{"compound": "interstitial O atom in the vicinity of the a-ZrO2/a-Al2O3 interface", "system": "located 0.2 Å from interface 2 within a-Al2O3, at q = 0 bonded to 1 Al + 1 O + 2 Zr, at q = -2 bonded to 1 Al + 2 Zr", "method": "TASK", "remark": "one site in one model; a metastable level in HSE06; not converged with the cell's size; the same calculation in HSE06 missed its lab check", "E(-1/-2) − EV, with EV of amorphous ZrO2 [eV]": 1.05}